Calculations on SnSb2S2Te2 (R-3m) with r2SCAN+rVV10 (remark: doubtful: the average over energy may be far from the value at the Fermi level itself, and can even change the other way) yield a density of states within about 0.4 eV of the Fermi energy of 0.351 states/eV per atom.